DFT results

gas-phase dissociation MoMeF5 → MoMeF4 + F; CCSD(T)//ωB97X-D3(BJ) (remark: not checked against measurements; some of this molecule's thresholds have a large triples correction); BDE at 0 K 3.21 eV